fluorine incorporated in place of oxygen in an amorphous In-Ga-O network (In-to-Ga ratio of 3 to 1), mean over sites | HSE06 (remark: a learned potential made the glass; not checked against measurements; the sites that gave a value needn't be typical; some of the neutral vacancies are shallow in r2SCAN, and may ionise in a larger cell) | Fermi level, counted upwards from the conduction band minimum, at which the ion takes two electrons and parts into a neutral O vacancy and a distant ion (charge +1): 0.96 eV
F_O in amorphous In-Ga-Zn-O (In:Ga:Zn = 2:1:3), at an O site originally bonded to Ga at 1.87 Å, Zn at 1.97 Å, Zn at 2.02 Å, Zn at 2.20 Å | HSE06 (remark: a learned potential made the glass; not checked against measurements; one site in one model) | Fermi level, counted upwards from the conduction band minimum, at which the ion takes two electrons and parts into a neutral O vacancy and a distant ion (charge +1): 0.96 eV